First-principles data

compound & case & theory & remark & result \\
\hline
amorphous mixed oxide of indium, gallium and zinc in the atomic proportions 2:3:1 & O atom (bonded to 1 In and 2 Ga; 2.78 Å from the defect) at an O vacancy holding one H (charge -1; as H on metal; the missing O was bonded to 1 In, 2 Ga and 1 Zn; nearest metals In at 1.6 Å, Ga at 2.0 Å, Ga at 2.1 Å, Zn at 2.7 Å and Ga at 3.5 Å) & HSE06 on r²SCAN geometries & such values missed their lab check; a learned potential made the glass; it may ionize in a larger cell; metals trap two of the electrons, and in HSE06 such forms are almost never as stable as charge +1 & ¹⁷O quadrupolar coupling constant C_Q 4.65 MHz \\
amorphous In-Ga oxide (In:Ga = 1:2) & O atom (of a hydroxyl; neighbours Ga at 1.85 Å (which has 4 O), In at 2.35 Å (6 O), In at 2.49 Å (6 O); H at 1.013 Å; 1.01 Å from the defect) at interstitial H (charge +1; as a hydroxyl; nearest metals Ga at 2.4 Å, In at 2.8 Å, Ga at 2.8 Å, In at 3.0 Å and Ga at 3.1 Å) & HSE06 on r²SCAN geometries & such values missed their lab check; a learned potential made the glass & ¹⁷O quadrupolar coupling constant C_Q -4.60 MHz; quadrupolar asymmetry parameter η$_{Q}$ 0.51 \\
amorphous In-Zn mixed oxide with a molar In-to-Zn ratio of 2:1 & O atom (bonded to 3 In and 1 Zn; 3.75 Å from the defect) at interstitial H (charge -1; as a hydroxyl; nearest metals In at 2.4 Å, In at 2.7 Å, In at 2.7 Å, In at 2.8 Å and Zn at 2.8 Å) & r²SCAN & such values missed their lab check; a learned potential made the glass; the structure isn't a minimum in HSE06; it may ionize in a larger cell; metals trap two of the electrons, and in HSE06 such forms are almost never as stable as charge +1 & ¹⁷O quadrupolar coupling constant C_Q 1.58 MHz; quadrupolar asymmetry parameter η$_{Q}$ 0.54 \\
amorphous In-Ga mixed oxide with a molar In-to-Ga ratio of 1:5 & O atom (bonded to 1 In and 2 Ga; 3.11 Å from the defect) at an O vacancy holding one H (charge -1; as H on metal; the missing O was bonded to 1 In and 2 Ga; nearest metals Ga at 1.6 Å, Ga at 2.0 Å, In at 2.2 Å, Ga at 3.3 Å and Ga at 3.3 Å) & r²SCAN & such values missed their lab check; a learned potential made the glass; metals trap two of the electrons, and in HSE06 such forms are almost never as stable as charge +1 & ¹⁷O quadrupolar coupling constant C_Q -5.34 MHz; quadrupolar asymmetry parameter η$_{Q}$ 0.89 \\
amorphous In-Ga-Zn oxide (In:Ga:Zn = 3:2:1) & O atom (bonded to 2 In and 1 Ga; to 2 In and 2 Ga without the defect; 3.62 Å from the defect) at interstitial H (charge -1; as a hydroxyl; nearest metals Ga at 2.3 Å, Zn at 2.6 Å, In at 2.7 Å, Ga at 2.7 Å and Ga at 3.0 Å) & HSE06 on r²SCAN geometries & such values missed their lab check; a learned potential made the glass; it may ionize in a larger cell; metals trap two of the electrons, and in HSE06 such forms are almost never as stable as charge +1 & ¹⁷O quadrupolar coupling constant C_Q 4.00 MHz \\
amorphous Ga-Zn mixed oxide with a molar Ga-to-Zn ratio of 2:1 & O atom (bonded to 2 Ga and 1 Zn; 3.67 Å from the defect) at interstitial H (charge -1; as a hydroxyl; nearest metals Ga at 2.4 Å, Ga at 2.5 Å, Ga at 2.6 Å, Ga at 2.8 Å and Zn at 3.0 Å) & HSE06 on r²SCAN geometries & such values missed their lab check; a learned potential made the glass; metals trap two of the electrons; includes a lasting rearrangement of the glass & ¹⁷O quadrupolar coupling constant C_Q 6.57 MHz \\
amorphous Ga-Zn mixed oxide with a molar Ga-to-Zn ratio of 1:5 & O atom (bonded to 3 Zn; 3.62 Å from the defect) at an O vacancy (charge 0; the missing O was bonded to 4 Zn; nearest metals Zn at 1.5 Å, Zn at 1.7 Å, Zn at 2.4 Å, Zn at 2.9 Å and Zn at 3.0 Å) & r²SCAN & such values missed their lab check; a learned potential made the glass; includes a lasting rearrangement of the glass & ¹⁷O quadrupolar coupling constant C_Q 3.98 MHz; quadrupolar asymmetry parameter η$_{Q}$ 0.67 \\